Calculated properties

DFT-HSE06 gives In2GaAl2N5 (Cm, #8) (remark: doubtful: it includes the strain energy of another functional's geometry) an enthalpy of mixing ΔH_mix from the Imm2 end members Ga3Al2N5 and In3Al2N5 of 8.585 meV per atom.
HSE03 predicts that HfZrMo2Si2 (Cm, #8) has a density of states within about 0.2 eV of the Fermi energy of 0.431 states/eV per atom.
DFT-HSE06 gives Ga2Al2N3As (Pmm2, #25) a formation energy of -0.63 eV/atom.
MACE-MPA-0 (machine-learned potential) predicts that Au5SiSb (P4/mmm) has a volume of 19.3 Å³ per atom.
DFT-PBEsol predicts that A15 Nb3Si (-0.5% uniaxial strain parallel to [110]) has a density of states within about 0.2 eV of the Fermi energy of 1.307 states/eV per atom, an energy relative to the unstrained structure of 0.247 meV per atom and a uniaxial stress σ (positive in tension) of -1.054 GPa.
PET-OMat-S (machine-learned potential) gives Co2VSi2 (I4/mmm) a bulk modulus K of 188 GPa.
DFT-PBEsol gives BeZnGe2As4 (I-42m, #121) a lowest optical-branch frequency at the BZ center (negative for an imaginary mode) of 78.25 cm-1.
DFT (LDA) predicts that Pb2GeSn (P3m1, #156) has a volume of 32.1 Å³ per atom.